Simulation summary

According to PBEsol on HSE06 geometries, the Hf–Hf complex (Hf(Al)–Hf(Al)) in wurtzite AlN (P63mc, no. 186) (charge -1, spin 1/2, about Cs symmetry, nucleus: Al with 4 N at 1.83 to 1.91 Å, 3.01 Å from the atom with the most spin) has a ²⁷Al quadrupolar coupling constant of -2.64 MHz and a site spin magnetisation (Voronoi-cell integration) of 0.036 electrons.